r²SCAN ΔSCF on r²SCAN+rVV10 geometries predicts that a surface Ti atom (bonded to 5 O, and to O of the adsorbate; 1.0 Å below the adsorbate-free surface's top heavy atom) beside the adsorbed product of the step MeOH → OMe* + H* (MeOH dissociates at a bond to H) on bare rutile TiO2(110) (coverage 0.87 per nm²) (remark: the product may have lower forms; less sure for a transition metal in a compound) has an initial-state part of the Ti 2p3/2 shift (relative to the substrate's own line) of -0.14 eV.